Computed values

r²SCAN gives an O atom (bonded to 1 In, 1 Ga and 1 Zn; 3.63 Å from the defect) at interstitial H (charge +1; as a hydroxyl; nearest metals Ga at 2.4 Å, Zn at 2.6 Å, Ga at 3.2 Å, In at 3.2 Å and Ga at 3.4 Å) in amorphous InGaZnO4 of low density (4.75 g/cm³) (remark: such values missed their lab check; a learned potential made the glass; includes a lasting rearrangement of the glass) a C_Q(¹⁷O) of -2.85 MHz and an electric field gradient asymmetry parameter of 0.73.